Within optB88-vdW//rev-vdW-DF2, the reaction CH3CNC* + O* → CH2CNC* + OH* on the Ru(0001) surface (remark: not checked against measurements) is found to have a ΔE<sub>r</sub> (each adsorbed species calculated separately) of 0.53 eV.
The reaction OH* + AcOH → OAc* + H2O (AcOH = acetic acid) on β-Si3N4(0001) with 6.0 OH and 6.0 NH per nm² (1.50 nm² cell) was studied in ωB97M-V//r²SCAN+rVV10 (remark: not checked against measurements; the slab has a lower form), where its energy change of reaction from isolated reactants to adsorbed products equals -0.32 eV, its reaction energy from the separated reactants to the separated products equals -0.15 eV and its desorption energy E<sub>des</sub> of the gas-phase product equals 0.17 eV.
Within scalar-relativistic r²SCAN, an isolated pair of neutral Ca and Rb atoms (lowest electronic state found) is found to have an E(HOMO) at a distance of 0.6 Å of -2.67 eV, an E(HOMO) at a distance of 0.7 Å of -2.66 eV, an E(HOMO) at a distance of 0.8 Å of -2.47 eV, an E(HOMO) at a distance of 0.9 Å of -3.01 eV, an E(HOMO) at a distance of 1 Å of -3.80 eV and an E(HOMO) at a distance of 1.1 Å of -3.28 eV.
A Ga atom (bonded to 4 O; to 5 O without the defect; 3.14 Å from the defect) at an O vacancy holding one H (charge -1; as H on metal; the missing O was bonded to 1 In and 2 Zn; nearest metals Zn at 1.2 Å, In at 1.9 Å, Zn at 2.1 Å, Ga at 3.1 Å and Zn at 3.7 Å) in amorphous InGaZnO4 of low density (5.53 g/cm³) was studied in LAK on r²SCAN geometries (remark: such values missed their lab check; a learned potential made the glass; metals trap two of the electrons, and in HSE06 such forms are almost never as stable as charge +1; includes a lasting rearrangement of the glass), where its C_Q(⁷¹Ga) equals -10.2 MHz.
Al on Hf's site in HfO2 in Pca21 (charge 0, spin 1/2, about C1 symmetry, nucleus: O with 3 Hf at 2.01 to 2.22 Å, 2.67 Å from the atom with the most spin) was studied in HSE06 (remark: a lower, rearranged state exists; the electron may be partly the host's own), where its isotropic ¹⁷O HFCC equals -10.6 MHz, its oxygen-17 anisotropic hyperfine constant b, defined by A∥ = a + 2b equals -9.38 MHz, its electric quadrupole interaction constant eQV_zz/h of O-17 equals 1.88 MHz, its asymmetry of the EFG tensor equals 0.48, its spin-up minus spin-down electron count in the atom's Voronoi cell equals 0.052 electrons and its s-projected spin magnetization within the atom's PAW sphere equals 0.002 electrons.
the gas-phase reaction PH2(CF3) → PH + CHF3 was studied in r²SCAN-D4//ωB97M-V (remark: not checked against measurements; the program warned about an electronic state; the products need a change of spin), where its enthalpy of activation, ΔH‡, at T = 298 K for one step equals 292.7 kJ mol⁻¹.
Within HSE06 on r²SCAN geometries, a Ga atom (bonded to 4 O; 3.90 Å from the defect) at interstitial H (charge -1; as H on metal; nearest metals Zn at 1.6 Å, Zn at 1.7 Å, In at 2.6 Å, Ga at 2.9 Å and Zn at 3.2 Å) in amorphous In-Ga-Zn-O (In:Ga:Zn = 2:1:1) (remark: such values missed their lab check; a learned potential made the glass; usually not the lowest form at this charge; includes a lasting rearrangement of the glass) is found to have a C_Q(⁷¹Ga) of -9.0 MHz.
Within BEEF-vdW on rescaled rev-vdW-DF2 geometries, B in place of one Ti atom 4.6 Å below the Si/Ti-terminated C54-TiSi2(131) surface (axes a < b < c, B relaxes off the site) (remark: the same calculation in rev-vdW-DF2 missed its lab check on pure metals; metastable, as the impurity lies lower away from the site) is found to have a formation energy of substitutional B at the Ti site relative to BH<sub>3</sub>(g) − 3/2 H<sub>2</sub>(g) and Ti(s) of 3.81 eV.